Simulation summary

| Formula | System | Functional | Remark | Result |
|---|---|---|---|---|
| amorphous InGaZnO4 (cooled at 3 K/ps) | O atom (neighbours Ga at 1.95 Å (which has 5 O), Zn at 2.00 Å (5 O), In at 2.15 Å (5 O), In at 2.37 Å (6 O)), defect-free, quenched sample 1 | HSE06 ΔSCF on r²SCAN geometries | not checked against measurements; a learned potential made the glass | O 1s core-level binding energy shift relative to the O average in the defect-free film -0.27 eV |
| cleavage of the GeHBr–Br bond in gas-phase GeHBr2 | - | r²SCAN-D4//ωB97X-D3(BJ) | not checked against measurements | bond dissociation energy (BDE) at 0 K 2.28 eV |